Simulation summary

Crystal, System, Method, Remark, Initial-state Zn 1s binding-energy shift (relative to its element's mean in the defect-free film) [eV], Initial-state Zn 1s binding-energy shift (relative to the same atom without the defect) [eV]
amorphous GaZnO_x (Ga/Zn = 1/2), "Zn atom (bonded to 5 O; 3.64 Å from the defect) at an O vacancy holding one H (charge -1; as H on metal; the missing O was bonded to 1 Ga and 3 Zn; nearest metals Zn at 1.7 Å, Ga at 1.9 Å, Zn at 1.9 Å, Zn at 2.0 Å and Zn at 3.5 Å)", DFT-r2SCAN, "not checked against measurements; a learned potential made the glass; it may ionize in a larger cell; metals trap two of the electrons, and in HSE06 such forms are almost never as stable as charge +1; without the cell's charged background, about 0.2 eV higher per unit of positive charge; with the core hole its sign may differ", -0.61, -0.04
amorphous InZnO_x (In/Zn = 1/3), "Zn atom (bonded to 4 O; 2.35 Å from the defect) at interstitial H (charge +1; as a hydroxyl; nearest metals Zn at 2.4 Å, Zn at 2.4 Å, Zn at 2.6 Å, Zn at 2.6 Å and In at 2.6 Å)", DFT-r2SCAN, "not checked against measurements; a learned potential made the glass; without the cell's charged background, about 0.2 eV higher per unit of positive charge; with the core hole its sign may differ", 0.40, 0.14